Calculated properties

RuAl(110)/Pca2_1-Hf0.5Zr0.5O2(001)/RuAl(110) heterostructure under short-circuit boundary conditions, 8 cation planes thick, ordered alloy, CsCl-type RuAl strained to fit the film, abrupt single-domain model, polarization counted from cubic fluorite, with 1/2 O removed and 1/2 F added for each outermost cation at its top interface, at the bottom electrode
functional: spin-polarized r²SCAN+rVV10 on geometries relaxed without spin
remark: the same calculation in r2SCAN+rVV10 missed its lab check; includes any change in the interface's bonding
change in electron Schottky barrier height on polarization reversal (P away from minus toward the electrode): 0.00 eV

gas-phase dissociation VCl3(NMe2) → VCl3 + NMe2
functional: CCSD(T)//ωB97X-D3(BJ)
remark: not checked against measurements; some of this molecule's thresholds have a large triples correction; spin-contaminated
BDE at 0 K: 3.03 eV